Computed values

r2SCAN+D3(BJ) run on monoclinic NaTaOCl₄ (C2/m), atomically thin sheet, 2-layer stack (remark: doubtful: the cells may differ in a second way, such as a distortion that only some of them made, so their differences needn't come from the stated change) finished: calculated minimum direct band gap = 3.512 eV
TASK run on orthorhombic ScAsSe (001) surface (Pnma), 4.5 Å thin film finished: calculated minimum direct band gap = 1.201 eV
r2SCAN run on tetragonal ordered Cd₀.₆Hg₀.₄S₀.₈Se₀.₂ (100) surface (I4̄m2), 8.3 Å thin film finished: calculated minimum direct band gap = 1.290 eV
HSEsol run on monoclinic Sc₅GaN₆ (010) surface (C2/m), 14.1 Å thin film finished: calculated minimum direct band gap = 1.645 eV